Simulation summary

PET-OMat-S (machine-learned potential) run on cubic Li4Ga4SiGe3 (P-43m) finished: shear modulus (Hill average) = 35.65 GPa, Young's modulus (Hill average) = 87.89 GPa, highest zone-centre vibration of the computed cell = 316.1 cm⁻¹, energy of mixing from LiGaSi and LiGaGe in the F-43m structure = 1.730 meV/atom, Poisson's ratio (Hill average) = 0.233, longitudinal speed of sound in a polycrystal = 4.871 km/s
PBEsol run on Ge4Te3Se (R3m) finished: elastic Debye temperature = 253.5 K